{"formula": "bare Ru(0001) versus β-Si3N4(0001) with 6.0 OH and 6.0 NH per nm²", "case": "initial uptake of bis(ethylcyclopentadienyl)ruthenium after the inhibitor butanal (100 Pa; a layer with a one-molecule gap in each cell wherever it stays), precursor at 10 Pa", "xc": "transition-state theory on optB88-vdW//r²SCAN+rVV10 (no better than guessing on published processes)", "remark": "r2SCAN+rVV10 missed its lab check on sticking probabilities; first steps on ideal surfaces, not a film's selectivity; the slab has a lower form; this approach missed its lab check on selectivity; uptake on Ru(0001) may be too high", "log₁₀ of the uptake selectivity ratio, Ru(0001) over hydroxylated Si3N4, at 150 °C": 19.1, "log₁₀ of the uptake selectivity ratio, Ru(0001) over hydroxylated Si3N4, at 250 °C": 15.1, "log₁₀ of the uptake selectivity ratio, Ru(0001) over hydroxylated Si3N4, at 350 °C": 12.2}